With PBE+D3(BJ), we obtain for orthorhombic AgGaOSe (Pmm2) (pressure: 2 GPa) a lattice constant a of 2.829 angstrom, a b lattice parameter of 3.844 angstrom, a c-axis lattice parameter of 6.481 angstrom, a density of 6.422 g cm⁻³ and an average nearest-neighbor distance of 2.130 angstrom. With PET-MAD-S 1.6 (machine-learned potential), we obtain for tetragonal W5Mo2 (I4/mmm) ((001) in-plane biaxial strain of +1.2%) an atomic volume of 16.1 Å3/atom. With PBE, we obtain for 4H-SiC (P63mc) (-3% uniaxial strain along [0001], other dimensions held) a calculated direct band gap of 3.355 eV. When unstrained SiC (cubic, F-43m) is measured, the smallest direct gap is 6.0 eV (300 K). With PBE, we obtain for trigonal HfRuN2 (P3m1) a calculated electronic band gap of 0.00 eV.